{"compound": "tetragonal zirconium gallium silicide Zr₄GaSi", "space_group": "I422, no. 97", "method": "HSE12", "mean atomic volume [Å3/atom]": 20}
{"compound": "trigonal Ni₂Ag₂In₅Bi intermetallic", "space_group": "P3m1, no. 156", "method": "r²SCAN", "mean atomic volume [Å3/atom]": 21}